Simulation summary

According to scalar-relativistic LDA, the isolated neutral Ta–Os diatomic system (lowest electronic state found, head-on collision, vs. center-of-mass energy) (remark: not checked against measurements) has a minimum internuclear distance at a collision energy of 300 eV of 0.976 angstrom, a minimum internuclear distance at a collision energy of 1000 eV of 0.757 angstrom and a minimum internuclear distance at a collision energy of 3000 eV of 0.578 angstrom.